Computed values

## C₆H₁₄P₄O₄Te₂ (P1̄, no. 2), -2.4% biaxial strain in the (001) plane
rVV10 results
a-axis lattice constant: 5.790 angstrom
b-axis lattice constant: 7.422 angstrom
c: 10.23 angstrom
calculated density: 2.202 g/cm^3
mean nearest-neighbour distance: 1.369 angstrom
minimum first-shell distance around Te: 2.049 angstrom

## Mg₂P₂O₇ (P2₁/c, no. 14), on the lattice of Fe2P2O7
r2SCAN meta-GGA results
computed min. direct gap: 6.366 eV